Simulation summary

HfZr2As2 (P4/mbm) | r²SCAN | density of states at the Fermi level with spin-orbit coupling: 0.37 per eV per atom
cubic perovskite cesium lead fluoride | r2SCAN with spin–orbit coupling | energy separation of the spin-split valence bands: 0.00 meV | linear spin-splitting coefficient for holes: 0.00 eV Å | CB split-off energy: 1.45 eV | conduction-band spin splitting: 0.00 meV | conduction-band spin-splitting coefficient α: 0.00 eV Å
Ba2Pt6AsP (R-3m) | r²SCAN | elastic tensor component C11: 181 GPa | elastic tensor component C12: 98.3 GPa | elastic tensor component C13: 101 GPa | elastic tensor component C33: 162 GPa | elastic tensor component C44: 29.7 GPa | elastic tensor component C14: -8.2 GPa
Al3Ni4Hf (R-3m, #166) | r²SCAN | cell volume per atom: 12.8 Å3/atom
Sc3NiAu2Zn3 (P-62m) | r²SCAN | R(450 nm): 53 % | R(550 nm): 59 % | R(633 nm): 62 % | R(650 nm): 62 %
NpIn2CsBr6 (R3, #146) | r2SCAN+rVV10 shifted to the HSE06 gap | direct absorption onset at α = 1 μm⁻¹: 3.88 eV | theoretical excess of the optical onset over the energy gap: 0.40 eV | direct absorption onset at α = 10 μm⁻¹: 4.66 eV | direct absorption coefficient at 589 nm: 0.00 per μm | ideal solar cell efficiency for a 0.5 μm thick absorber with direct absorption only: 0.2 %
Bi8Tl2S13 (C2/m, #12) | r2SCAN+rVV10 | theoretical direct gap Eg^dir: 1.22 eV | theoretical band-gap energy (incl. SOC): 0.64 eV
NpCa2Cs2S6 (C2/m, #12) | r2SCAN+rVV10 | E_above_hull: 90 meV per atom | energy of cohesion: 4.45 eV/atom | crystal density: 3.80 g/cm3 | E_form (SOC): -1.798 eV/atom